{"formula": "a-In–Ga–Zn–O with cation ratio In:Ga:Zn = 1:3:6", "case": "In atom (neighbours O at 2.05, 2.05, 2.10 and 2.17 Å; nearest metal Ga at 3.22 Å; 2.55 Å from the defect) at an O vacancy (charge +2; the missing O was bonded to 3 In and 1 Zn; nearest metals Zn at 2.4 Å, In at 2.4 Å, In at 2.5 Å, In at 2.7 Å and In at 2.9 Å)", "xc": "r²SCAN ΔSCF", "remark": "not checked against measurements; a learned potential made the glass; includes a lasting rearrangement of the glass; without the cell's charged background, about 0.2 eV higher per unit of positive charge", "core-level In 3d binding-energy shift (relative to its element's mean in the defect-free film) [eV]": 0.67}